We ran PBEsol ΔSCF on r2SCAN+rVV10 geometries on a Si atom (in C4H11NSi; bonded to N and 2 C, and to O of the surface) of the adsorbed product of the step O-SiMe2(NMe2)* + H → O-SiMe(NMe2)(CH2)* + H2 (earlier: SiMe2(NMe2)2 binds at O-H and loses NMe2 as HNMe2) on α-cristobalite SiO2 (101) with silanol number α_OH = 4.9 nm⁻² (single silanols) (coverage 0.61 per nm²) (remark: its lab check passed, but had no case like this; the product may have lower forms) and found that its binding energy E_b of the silicon 2p3/2 level with respect to the vacuum level of the surface without adsorbates (calibrated to one measured line) is 107.03 eV and its Si 2p3/2 BE shift from the substrate signal is -1.38 eV.

We ran PBEsol ΔSCF on r2SCAN+rVV10 geometries on a surface Si atom (bonded to 3 Si, and to Cl of the adsorbate; 1.5 Å below the adsorbate-free surface's top heavy atom) beside reacted HfCl4 (split into Cl3FHf (with F from the slab, on F) and Cl (on Si)) on dimerized Si(100) (2×1) with a monolayer of F, one on each dimer atom (coverage 0.85 per nm²) (remark: its lab check passed, but had no case like this; other products may be lower) and found that its binding energy E_b of the silicon 2p3/2 level with respect to the vacuum level of the surface without adsorbates (calibrated to one measured line) is 106.36 eV and its Si 2p3/2 BE shift from the substrate signal is 0.72 eV.